DFT results

Q: What does HSE06+D3 give for C7H16F3NO3S (P-1) (under an applied pressure of 0.5 GPa)?
A: The computed electronic band gap is 8.04 eV.

Task: estimate the revPBE0 result for gold(III) chloride (P21/c) ((001) in-plane biaxial strain of +2.25%, no out-of-plane cell relaxation).
Answer: photon energy at which the absorption coefficient reaches 10 μm⁻¹ 3.562 eV, power reflection coefficient at 589 nm 12.91 %, n(589 nm) 2.121, k at 589 nm 0.000, n(193 nm) 1.531 and k at 193 nm 1.206

Task: estimate the DFT-LDA result for Sn2ZnO3 (P4mm).
Answer: computed minimum vertical band gap 1.508 eV

Q: What does r2SCAN0 give for ordered CuIn0.5Al0.5S1.5Te0.25Se0.25 (P1)?
A: The computed minimum vertical band gap is 2.786 eV.

Task: estimate the r²SCAN result for ZnNi3Sr2Ge4 (P-4m2) (keeping the Sr2Pt3ZnGe4 lattice).
Answer: computed electronic band gap 0.00 eV

Task: estimate the GGA-PBEsol result for HfCaN2 (R-3m) (R-3m site ordering).
Answer: computed electronic band gap 0.41 eV

Q: What does MACE-MPA-0 (machine-learned potential) give for ordered Sr0.5Ca0.5O2 (C2/m) (remark: doubtful: it relaxed to a cell whose proportions differ from the given one's by over 8%)?
A: The V/N is 14.4 Å^3/atom.

Task: estimate the r²SCAN result for RhIrFe2Hf4 (P4/mmm).
Answer: computed electronic band gap 0.00 eV

Task: estimate the HSE result for Rh2Ru2WNb (Imm2).
Answer: V/N 15.0 Å^3/atom

Q: What does MS-B86bl give for Ti6Sc2N (Fm-3m)?
A: The density of states N(E) averaged over approximately E_F ± 0.2 eV is 1.237 states/eV per atom.

Task: estimate the GGA-PBEsol result for AgCuNi12Rh2 (Cmmm).
Answer: V/N 11.3 Å^3/atom

Q: What does GGA-PBEsol give for PbGeAs2O8 (C2/m)?
A: The formation enthalpy is -1.35 eV atom⁻¹.

Q: What does MACE-MPA-0 (machine-learned potential) give for ScZn2PN4 (I-4)?
A: The elastic stiffness constant C44 is 84.15 GPa, the polycrystalline Poisson's ratio ν (Hill average) is 0.305, the longitudinal wave speed c_L in a polycrystal is 7.152 km s⁻¹, the polycrystalline shear wave velocity is 3.788 km s⁻¹ and the θ_D^el is 557.4 K.

Task: estimate the r²SCAN result for Ag2Zn2AlGaSe6 (P1) (-1.5% uniaxial strain along [010]).
Answer: V/N 24.0 Å^3/atom

Q: What does PBEsol+DMFT give for Pt8Ru (I4/mmm)?
A: The maximum long-time d-shell magnetic moment in the paramagnetic phase is 0.663 μ_B, the largest instantaneous d-shell magnetic moment is 1.702 μ_B and the mass enhancement factor is 1.132.

Q: What does r²SCAN give for Au2BeF4 (I-42m)?
A: The formation enthalpy is -1.68 eV atom⁻¹.

Task: estimate the r²SCAN result for AlLiCu4 (C2/m).
Answer: θ_D^el 380.0 K

Q: What does GGA-PBEsol give for Cu6AlGaPtO8 (F-43m)?
A: The density of states N(E) averaged over approximately E_F ± 0.4 eV is 0.916 states/eV per atom, the DOS spin polarization near E_F is -30.22 % and the maximum local spin moment is 0.474 μ_B.

Task: estimate the r²SCAN result for Rb2KAg3Sb2 (R-3m) (+2% biaxial strain in the (10-10) plane).
Answer: strain component in the direction normal to (10-10) -2.106 %

Task: estimate the PET-OMAD-S (machine-learned potential) result for Ba4PBiS (I4mm) (under an applied pressure of 1 GPa).
Answer: V/N 38.6 Å^3/atom

Q: What does r2SCAN+D3(BJ) give for C2N2S2Se (Pnma) (under an applied pressure of 1.5 GPa)?
A: The computed minimum vertical band gap is 2.458 eV.

Q: What does PET-MAD-S 1.6 (machine-learned potential) give for A15 niobium-germanium (-1% biaxial strain parallel to (111))?
A: The energy relative to the unstrained structure is 2.452 meV/atom and the avg. in-plane stress (+ = tension) is -2.293 GPa.

Q: What does HSEsol give for hexagonal tungsten carbide (P-6m2)?
A: The density of states N(E) averaged over approximately E_F ± 0.2 eV is 0.092 states/eV per atom.

Task: estimate the r²SCAN result for NiHf8 (I4/mmm).
Answer: density of states N(E) averaged over approximately E_F ± 0.2 eV 1.414 states/eV per atom